monoclinic ZnHgMg₂SeTe₃ in Cm, #8 | PET-OMat-S (machine-learned potential) | formation energy per atom: -0.6 eV/atom
trigonal V₄CP₂N in P3̄m1, #164 | r2SCAN+SOC (remark: doubtful: it includes the strain energy of another functional's geometry) | formation energy per atom: -0.9 eV/atom
rhombohedral TiYP₂ in R3̄m, #166 | PBEsol | formation energy per atom: -1.4 eV/atom
monoclinic Hg₃ZnTeSe₃ in Cm, #8 | r2SCAN | formation energy per atom: -0.4 eV/atom
YScW10 in C2/m | WC (remark: doubtful: it includes the strain energy of another functional's geometry) | formation energy per atom: 0.2 eV/atom
rhombohedral Zn₄AgAu₂ in R3̄m, #166 | PBEsol | formation energy per atom: -0.2 eV/atom
rhombohedral MgHg₃Se₄ in R3m, #160 | LDA (remark: doubtful: it includes the strain energy of another functional's geometry) | formation energy per atom: -0.4 eV/atom
monoclinic MgCaSi₂Ge in Pm, #6 | OFR2 (remark: doubtful: it includes the strain energy of another functional's geometry) | formation energy per atom: -0.1 eV/atom